Calculated properties

- amorphous SiO2 with 4.1 OH per nm², C atom (in a molecule with no bond to the surface; bonded to 3 H and N; one of 2 alike) of intact adsorbed HNMe2, coverage 0.69 per nm²: r2SCAN on r2SCAN+rVV10 geometries (remark: one small patch, and a learned potential made the glass; the surface is metastable, as it has a lower form; at best metastable, as a reacted form is lower) C Bader charge (ground state) 0.28 e, Bader atomic charge q(C) in the core-hole final state, hole charge counted -0.77 e, increase in the adsorbate's Bader electron population with the core hole (an overestimate of the charge transfer) 0.08, spread of the C 1s initial-state shifts across like atoms (highest minus lowest) 0.19 eV